First-principles data

Task: estimate the DD-PBE0 on HSE06 geometries result for Ta on Hf's site next to Zr on Hf's site in HfO2 (Pca21) (charge 0, spin 1/2, about C1 symmetry, nucleus: Hf with 7 O at 2.04 to 2.26 Å, 3.38 Å from the atom with the most spin) (remark: the electron may be partly the host's own).
Answer: Voronoi spin population of the atom 0.007 electrons

Task: estimate the r2SCAN on HSE06 geometries result for Cl on C's site next to Ti on Si's site in 4H-SiC (P63mc) (4H polytype, charge -1, spin 1, on the quasi-cubic site of C and the quasi-cubic site of Si, about Cs symmetry, nucleus: C with 4 Si at 1.87 to 1.89 Å, 4.04 Å from the atom with the most spin, mean of 2 alike).
Answer: Voronoi spin population of the atom 0.011 electrons